Relaxed structures from a DFT study of Sn on Ga's site near the interface of amorphous Al2O3 on amorphous InGa3Zn2O8

They can include metastable forms and reference structures, such as a clean host or a free molecule. Learned potentials proposed many of the starting structures, and made any amorphous part.

A periodic cell (Al52Ga29In10O158SnZn20, charge +1), relaxed in HSE06:
270
Lattice="11 0 0 0 11 0 0 0 25.3497" pbc="T T T"
Ga 8.362 3.919 0.213
O 7.856 9.366 0.211
O 0.269 9.903 0.27
In 2.523 3.902 0.403
Zn 7.508 0.303 0.682
Zn 3.581 0.686 0.669
O 5.602 7.195 0.684
Ga 5.536 5.242 0.94
Ga 9.576 9.091 0.906
Ga 3.439 7.338 0.977
O 3.681 5.469 1.118
O 8.947 5.479 1.124
O 5.785 3.19 1.196
In 10.974 6.191 1.213
O 1.511 7.719 1.166
O 8.979 2.851 1.597
O 0.34 0.997 1.731
O 2.968 2.309 1.669
Zn 10.927 2.884 1.652
O 3.28 10.119 1.733
Zn 1.436 9.699 1.874
O 8.972 10.543 2.129
O 6.269 0.363 2.189
O 0.742 4.488 2.326
O 9.867 7.799 2.299
Ga 6.035 2.106 2.613
Zn 8.298 6.424 2.73
O 3.932 7.819 2.748
O 5.986 5.522 2.775
Ga 10.279 0.39 3.117
O 7.242 8.005 3.083
Zn 8.665 3.687 3.257
Ga 5.612 7.295 3.318
Ga 3.853 9.889 3.442
In 7.281 10.01 3.444
Ga 2.82 2.034 3.451
O 0.367 9.846 3.574
O 7.268 2.461 3.942
O 4.645 2.563 3.856
Zn 4.765 4.597 3.897
O 0.947 6.742 3.87
Ga 10.705 8.087 3.926
O 2.878 0.371 4.126
Ga 1.25 4.838 4.059
O 10.001 1.827 4.287
O 8.693 5.256 4.276
Zn 2.795 7.149 4.283
O 5.42 9.758 4.377
O 1.748 2.969 4.571
O 3.094 5.223 4.668
O 8.591 10.682 4.939
O 2.957 8.925 5.004
O 5.149 7.218 5.149
Zn 1.599 10.348 5.082
Ga 8.3 1.528 5.2
Ga 5.476 2.478 5.554
O 5.897 4.285 5.617
O 10.018 8.028 5.594
Zn 10.708 2.925 5.836
O 0.509 4.72 5.801
Ga 4.615 8.852 5.944
O 6.645 1.196 6.142
In 7.805 5.005 6.161
Zn 4.803 5.877 6.433
O 8.748 2.889 6.478
In 2.439 3.905 6.493
Zn 10.732 6.358 6.56
O 4.037 2.471 6.729
In 9.077 9.557 6.657
O 0.611 10.335 6.684
O 4.529 10.439 6.969
O 7.073 9.181 7.225
O 1.321 7.079 7.445
Ga 6.292 10.828 7.37
O 0.964 2.532 7.46
O 9.161 5.756 7.452
Zn 1.519 0.662 7.709
O 6.305 5.994 7.682
Ga 0.872 8.781 7.735
O 3.61 5.108 7.755
O 4.22 8.037 7.766
O 8.84 0.285 8.033
Ga 4.418 1.935 8.435
In 8.003 2.244 8.421
O 10.108 8.813 8.372
Ga 3.855 9.774 8.636
O 6.1 1.178 8.697
Zn 2.842 6.727 8.689
O 3.133 0.731 8.849
In 6.165 7.828 8.769
O 2.045 9.482 8.921
Ga 5.422 4.836 8.967
O 7.094 3.976 9.137
Ga 0.351 2.754 9.219
Zn 8.722 5.145 9.201
O 9.626 3.238 9.515
O 5.466 9.705 9.61
Ga 9.589 0 9.708
O 0.256 0.897 9.675
O 4.44 3.302 9.652
Ga 9.513 7.899 9.825
O 1.548 3.944 9.97
O 4.885 6.306 10.004
O 7.787 7.347 9.954
Zn 1.927 0.032 10.319
O 10.021 6.227 10.381
Zn 6.249 0.255 10.549
O 8.206 1.015 10.547
O 2.06 6.921 10.626
O 9.847 9.502 10.831
Ga 3.081 3.332 10.883
In 0.701 5.421 11.193
O 2.99 9.818 11.337
O 2.435 1.719 11.527
In 9.019 2.65 11.601
Zn 7.909 6.4 11.737
Ga 4.528 6.348 11.807
Ga 2.265 8.274 11.88
O 5.333 1.018 12.089
O 3.619 4.651 12.075
O 10.898 3.224 12.183
O 8.235 4.524 12.174
Zn 3.646 0.195 12.537
O 6.157 6.938 12.456
O 10.302 0.567 12.806
Ga 0.986 1.487 12.758
O 8.54 8.065 12.923
Sn 9.963 9.494 12.854
O 3.552 7.464 12.967
O 0.661 8.325 12.994
O 0.532 5.568 13.251
Ga 6.249 1.795 13.444
O 1.946 0.019 13.521
O 8.12 2.026 13.581
Ga 6.766 8.292 13.591
O 6.083 3.618 13.69
Zn 4.215 4.117 13.796
O 6.607 10.087 13.848
Al 0.124 3.97 13.908
Al 7.847 4.137 13.852
O 1.336 2.679 14.061
Al 0.674 7.002 14.246
Ga 9.376 0.94 14.736
O 9.499 3.996 14.653
O 9.68 10.042 14.734
O 7.521 5.642 14.815
Al 3.759 7.495 14.829
O 4.249 5.706 15.014
O 5.505 1.365 15.137
O 5.819 7.633 15.133
O 3.437 9.296 15.103
O 2.105 6.759 15.178
Al 2.063 10.454 15.162
O 10.356 7.25 15.352
Al 6.443 10.853 15.398
O 3.332 3.424 15.498
Al 5.903 5.818 15.663
Al 1.53 2.497 15.825
O 0.857 4.281 15.794
Al 2.555 5.115 15.831
Al 8.799 6.478 15.787
O 10.531 1.907 15.911
O 7.993 0.446 15.989
O 2.338 0.938 16.066
Al 10.036 8.929 16.122
O 0.781 9.585 16.068
Al 4.824 2.703 16.197
O 8.331 8.176 16.186
Al 9.81 3.547 16.433
O 5.859 4.134 16.488
O 5.777 9.776 16.581
Al 6.664 8.212 16.802
Al 4.115 9.32 16.766
O 8.136 2.881 17.046
O 9.033 5.173 16.978
O 4.051 7.601 16.983
O 6.727 6.365 17.226
Al 7.352 4.434 17.414
Al 8.002 1.224 17.574
O 2.62 5.285 17.578
O 4.394 1.951 17.689
O 2.981 10.193 17.659
O 1.633 2.574 17.756
Al 1.26 9.616 17.795
Al 2.776 1.022 17.923
O 10.273 9.111 18.095
O 10.428 3.476 18.204
Al 2.918 6.941 18.151
O 1.479 7.948 18.269
O 6.596 0.593 18.402
Al 1.277 4.328 18.367
O 9.463 0.825 18.483
Al 0.024 1.803 18.529
O 6.932 8.517 18.533
O 0.993 0.212 18.573
O 0.213 5.728 18.605
Al 9.555 5.063 18.976
Al 7.341 6.821 18.994
Al 10.845 7.425 18.993
O 7.592 4.792 19.128
O 9.091 6.866 19.11
Al 5.211 1.533 19.245
Al 9.564 10.265 19.344
Al 6.45 10.013 19.5
O 4.758 9.348 19.61
O 3.465 0.933 19.682
O 3.556 6.766 19.761
O 1.984 4.242 20.074
O 6.043 6.43 20.14
O 0.579 1.903 20.236
O 6.053 2.889 20.152
O 8.085 10.148 20.236
Al 1.093 0.158 20.472
Al 6.221 4.681 20.557
Al 4.977 7.833 20.604
O 2.183 9.736 20.59
O 5.763 0.441 20.669
O 9.879 4.694 20.69
O 0.271 7.487 20.704
Al 3.861 10.459 20.684
Al 3.038 5.488 20.835
O 10.556 10.315 20.76
Al 1.405 3.026 21.249
O 4.455 4.58 21.401
Al 6.662 1.79 21.501
Al 1.812 8.151 21.539
O 6.352 8.695 21.459
Al 0.142 5.811 21.558
O 1.9 6.253 21.931
O 3.685 8.203 21.864
Al 7.724 9.612 21.889
O 8.338 2.348 21.965
O 7.271 4.867 22.046
Al 8.949 4.2 22.143
O 1.091 0.417 22.264
O 2.773 2.44 22.259
O 0.521 3.989 22.393
O 3.982 10.919 22.493
Al 10.722 10.186 22.584
Al 4.219 3.369 22.667
O 9.195 9.063 22.71
O 7.202 0.126 22.845
O 9.875 6.018 22.786
O 5.705 2.434 22.856
Al 2.559 0.818 23.045
O 0.909 8.84 23.034
Al 6.654 5.771 23.442
O 5.094 6.416 23.391
Al 8.544 1.398 23.471
Al 9.334 7.476 23.535
Al 4.286 7.923 23.47
Al 5.46 10.825 23.503
O 10.031 0.487 23.867
O 9.324 3.734 23.93
O 7.656 7.128 24.004
Al 0.087 3.97 24.061
O 5.484 9.148 24.082
O 4.109 3.48 24.422
O 2.966 8.038 24.628
O 2.144 0.552 24.695
Al 5.76 2.586 24.773
O 6.695 4.599 24.829
Al 1.13 8.402 24.775
O 5.178 0.852 24.908
O 7.579 1.921 24.869
O 0.969 5.155 24.999
O 10.343 7.713 24.974
Al 6.65 8.198 25.034
O 0.565 2.601 25.066
Al 0.436 0.759 25.217

A periodic cell (Al52Ga29In10O158SnZn20, net moment 1 μB), relaxed in HSE06:
270
Lattice="11 0 0 0 11 0 0 0 25.3497" pbc="T T T"
Ga 8.367 3.935 0.212
O 7.864 9.369 0.195
O 0.271 9.903 0.26
In 2.52 3.904 0.41
Zn 7.538 0.313 0.694
Zn 3.581 0.682 0.672
O 5.595 7.193 0.658
Ga 5.533 5.243 0.941
Ga 9.579 9.09 0.902
Ga 3.443 7.345 0.974
O 3.679 5.474 1.106
O 8.955 5.495 1.106
O 5.78 3.192 1.19
In 10.985 6.195 1.22
O 1.515 7.724 1.158
O 8.984 2.859 1.582
O 0.336 0.988 1.732
O 2.967 2.304 1.662
Zn 10.93 2.875 1.656
O 3.282 10.103 1.717
Zn 1.432 9.71 1.876
O 8.975 10.55 2.111
O 6.27 0.363 2.175
O 0.761 4.48 2.306
O 9.869 7.803 2.291
Ga 6.034 2.106 2.609
Zn 8.299 6.418 2.726
O 3.938 7.814 2.743
O 5.984 5.527 2.768
Ga 10.27 0.387 3.132
O 7.242 8.009 3.051
Zn 8.696 3.661 3.271
Ga 5.617 7.298 3.328
Ga 2.822 2.032 3.449
Ga 3.853 9.875 3.431
In 7.282 10.013 3.441
O 0.368 9.846 3.573
O 4.645 2.558 3.849
O 0.947 6.738 3.832
O 7.273 2.459 3.923
Zn 4.772 4.596 3.904
Ga 10.706 8.084 3.923
Ga 1.255 4.832 4.049
O 2.876 0.361 4.103
O 9.99 1.861 4.262
O 8.694 5.254 4.262
Zn 2.791 7.146 4.282
O 5.423 9.742 4.359
O 1.748 2.97 4.559
O 3.092 5.226 4.655
O 8.626 10.69 4.904
O 2.965 8.92 4.996
Zn 1.61 10.345 5.088
Ga 8.291 1.529 5.197
O 5.161 7.211 5.15
Ga 5.46 2.469 5.56
O 5.891 4.275 5.61
O 10.009 8.019 5.582
Zn 10.69 2.937 5.848
O 0.503 4.728 5.783
Ga 4.627 8.85 5.945
O 6.63 1.169 6.103
In 7.804 5.007 6.153
Zn 4.806 5.872 6.438
O 8.73 2.893 6.47
In 2.429 3.912 6.498
Zn 10.732 6.361 6.566
In 9.076 9.558 6.649
O 4.018 2.465 6.724
O 0.616 10.331 6.684
O 4.53 10.442 6.96
O 7.062 9.172 7.189
O 9.163 5.75 7.449
O 1.327 7.079 7.437
Ga 6.297 10.828 7.375
O 0.95 2.545 7.452
Zn 1.504 0.675 7.707
O 6.312 5.984 7.679
Ga 0.872 8.78 7.744
O 3.609 5.11 7.755
O 4.227 8.036 7.754
O 8.814 0.283 8.02
Ga 4.404 1.935 8.435
In 7.999 2.259 8.43
O 10.106 8.809 8.368
Ga 3.856 9.778 8.628
O 6.094 1.191 8.682
Zn 2.851 6.734 8.687
O 3.123 0.724 8.848
In 6.173 7.829 8.758
O 2.052 9.46 8.935
Ga 5.428 4.835 8.978
Ga 0.346 2.761 9.219
O 7.096 3.987 9.184
Zn 8.719 5.162 9.205
O 9.624 3.255 9.516
O 5.474 9.713 9.592
Ga 9.575 0 9.699
O 0.25 0.898 9.667
O 4.435 3.301 9.654
Ga 9.514 7.907 9.835
O 1.547 3.948 9.975
O 4.883 6.314 9.999
O 7.788 7.343 9.954
Zn 1.913 0.02 10.316
O 10.024 6.234 10.393
Zn 6.255 0.26 10.544
O 8.197 1.021 10.547
O 2.088 6.93 10.637
O 9.845 9.507 10.84
Ga 3.076 3.333 10.884
In 0.716 5.442 11.186
O 2.996 9.828 11.346
O 2.429 1.722 11.537
In 8.998 2.673 11.585
Zn 7.903 6.399 11.738
Ga 4.513 6.357 11.799
Ga 2.267 8.288 11.89
O 5.332 1.026 12.089
O 3.612 4.658 12.076
O 10.887 3.206 12.193
O 8.232 4.535 12.199
Zn 3.635 0.221 12.531
O 6.144 6.936 12.458
Ga 0.97 1.497 12.759
O 10.28 0.577 12.864
O 8.535 8.043 12.947
Sn 9.955 9.485 12.866
O 3.549 7.466 12.981
O 0.67 8.322 13.013
O 0.545 5.561 13.257
Ga 6.242 1.807 13.442
O 1.935 0.027 13.527
O 8.108 2.062 13.604
Ga 6.758 8.286 13.587
O 6.066 3.626 13.713
Zn 4.201 4.122 13.793
Al 0.116 3.966 13.893
Al 7.846 4.116 13.867
O 6.605 10.079 13.85
O 1.331 2.685 14.074
Al 0.682 6.996 14.251
Ga 9.39 0.935 14.728
O 9.51 4.011 14.67
O 7.519 5.622 14.837
Al 3.757 7.49 14.832
O 9.675 10.026 14.756
O 4.245 5.702 15.03
O 5.502 1.362 15.14
O 5.82 7.625 15.14
O 3.433 9.293 15.11
O 2.105 6.754 15.197
Al 2.057 10.452 15.159
O 10.366 7.238 15.362
Al 6.447 10.853 15.393
O 3.328 3.421 15.508
Al 5.9 5.809 15.67
Al 1.526 2.492 15.833
O 0.857 4.276 15.836
Al 2.556 5.11 15.844
Al 8.809 6.464 15.781
O 10.537 1.904 15.932
O 7.995 0.451 15.985
O 2.335 0.932 16.074
Al 10.039 8.916 16.128
O 0.787 9.578 16.078
Al 4.824 2.7 16.195
O 8.336 8.155 16.2
Al 9.827 3.554 16.439
O 5.856 4.127 16.505
O 5.782 9.775 16.581
Al 6.664 8.204 16.799
Al 4.119 9.322 16.765
O 9.038 5.176 16.994
O 4.057 7.606 16.996
O 8.145 2.885 17.051
O 6.717 6.358 17.239
Al 7.355 4.435 17.416
Al 8.009 1.226 17.566
O 2.63 5.285 17.592
O 4.396 1.946 17.689
O 2.99 10.192 17.672
O 1.638 2.567 17.767
Al 1.269 9.613 17.8
Al 2.779 1.02 17.925
O 10.274 9.105 18.103
O 10.433 3.476 18.215
Al 2.923 6.942 18.157
O 1.484 7.947 18.279
O 6.602 0.595 18.399
Al 1.273 4.328 18.359
O 9.463 0.822 18.486
Al 0.026 1.8 18.525
O 6.933 8.517 18.531
O 0.992 0.207 18.577
O 0.212 5.731 18.606
Al 9.556 5.064 18.977
Al 7.34 6.821 18.993
Al 10.845 7.426 18.997
O 7.594 4.788 19.134
O 9.09 6.866 19.123
Al 5.214 1.533 19.244
Al 9.564 10.262 19.345
Al 6.454 10.018 19.488
O 4.766 9.346 19.617
O 3.468 0.932 19.685
O 3.559 6.768 19.769
O 1.979 4.243 20.073
O 6.045 6.429 20.141
O 0.577 1.9 20.237
O 6.055 2.887 20.151
O 8.084 10.14 20.236
Al 1.091 0.157 20.473
Al 6.224 4.68 20.554
Al 4.982 7.832 20.611
O 2.183 9.735 20.588
O 5.768 0.44 20.665
O 9.882 4.692 20.691
O 0.272 7.486 20.708
Al 3.861 10.456 20.684
Al 3.038 5.485 20.833
O 10.554 10.316 20.763
Al 1.403 3.025 21.246
O 4.454 4.574 21.392
Al 6.663 1.788 21.501
Al 1.815 8.151 21.54
O 6.355 8.684 21.475
Al 0.145 5.809 21.56
O 1.903 6.252 21.932
O 3.685 8.212 21.865
Al 7.723 9.61 21.89
O 8.339 2.348 21.961
O 7.272 4.867 22.044
Al 8.949 4.202 22.142
O 1.094 0.416 22.264
O 2.773 2.44 22.256
O 0.524 3.989 22.393
O 3.984 10.921 22.489
Al 10.722 10.187 22.586
Al 4.218 3.371 22.666
O 9.196 9.063 22.708
O 7.201 0.128 22.839
O 9.872 6.018 22.783
O 5.705 2.437 22.851
Al 2.561 0.819 23.045
O 0.912 8.842 23.031
Al 6.652 5.774 23.438
O 5.093 6.416 23.361
Al 8.545 1.402 23.47
Al 9.335 7.476 23.535
Al 4.29 7.923 23.468
Al 5.461 10.827 23.504
O 10.03 0.489 23.862
O 9.324 3.731 23.924
O 7.655 7.129 23.999
Al 0.088 3.966 24.062
O 5.485 9.151 24.082
O 4.107 3.485 24.418
O 2.968 8.037 24.62
O 2.144 0.552 24.693
Al 5.757 2.587 24.772
O 6.696 4.602 24.825
Al 1.133 8.403 24.773
O 5.166 0.859 24.898
O 7.574 1.918 24.863
O 0.969 5.156 24.992
O 10.349 7.714 24.967
Al 6.654 8.203 25.032
O 0.564 2.596 25.062
Al 0.438 0.757 25.22
